ωB97X-D3(BJ) gives gaseous CH2FI (name: fluoroiodomethane) an angle between two C–H bonds of 112 deg and a H-C-I bond angle of 107 deg.